DFT results

Co1 Pd5 S2 Zn1 [I-4m2] by DFT (PBEsol) → net magnetic moment μ 0.00 μB/atom
Hg1 Mn3 [P-4m2] by r2SCAN meta-GGA → V/N 16.6 Å3/atom
Cr3 Ge3 Nb1 Ti2 [Amm2] by r2SCAN meta-GGA → bulk modulus 137 GPa
H1 Li2 Pd2 (221) surface [Cmce] by DFT (PBEsol) → specific surface energy 1.08 J m⁻²
Fe1 Hf2 In1 O6 [P2₁/c] by r2SCAN+U → enthalpy of formation -2.90 eV/atom
Ge1 O4 Ru1 [P2₁2₁2] by r2SCAN meta-GGA → ρ 6.70 g/cm3, ΔE vs. competing phases 78 meV atom⁻¹, cohesive energy 5.02 eV/atom
Mn4 Si2 Zr1 [P4₂/mnm] by r2SCAN meta-GGA → calculated band gap 0.00 eV
Bi2 Fe1 O5 [P1] by r2SCAN+U+rVV10 → net magnetic moment μ 0.00 μB/atom
Mg1 N2 Ti1 [R-3m] by r2SCAN meta-GGA → bulk modulus 218 GPa
Cu3 Mo1 O6 [P-1] by r2SCAN meta-GGA → enthalpy of formation -1.26 eV/atom
As2 Sr1 Zr1 [R-3m] by derived from r2SCAN and from the RPA on formation and cohesion (on r2SCAN's orbitals) → absolute difference between the RPA and DFT formation energies 0.11 eV/atom
W6Ge [Cmcm] by r2SCAN meta-GGA → enthalpy of formation 0.11 eV/atom
Ag1 As1 Cu2 O4 [P1] by r2SCAN+rVV10 → enthalpy of formation -0.86 eV/atom
Ni2SnRuO6 [R-3m] by r2SCAN+U+rVV10 → maximum local magnetic moment 1.61 Bohr magnetons, magnetisation μ0M 0.00 T, abs(P(EF)) 0.00 %, energy gain of the FM state over the most stable alternative spin configuration -27 meV per magnetic atom
Al1 In2 Mn1 Ti4 (201) surface [P4/mmm] by r2SCAN meta-GGA → specific surface energy 1.66 J m⁻²
O4 Ru1 Sr1 [Pbcm] by r2SCAN meta-GGA → net magnetic moment μ 0.00 μB/atom